DFT results

rVV10 gives C4H12AuN2O6 in C2/c, no. 15 a mean distance from the Au site to its 4 nearest neighbours of 2.308 Å.
DFT (PBEsol) gives Au2SiSe3 in Cc a mean distance from the Au site to its 4 nearest neighbours of 2.657 Å.
r2SCAN meta-GGA gives Au2Al2SeTe3 in C2 a mean distance from the Au site to its 4 nearest neighbours of 2.724 Å.